Computed values

r2SCAN run on monoclinic ScPt₂Si₂ (C2/m) finished: mean distance from the Sc site to its 18 nearest neighbours = 3.216 Å